Simulation summary

At the DFT (r2SCAN) level, a Pb substitutional on Al in WAl12 [Im-3] (sublattice concentration 1/24) (remark: doubtful) shows an energy of substitution of 1.33 eV.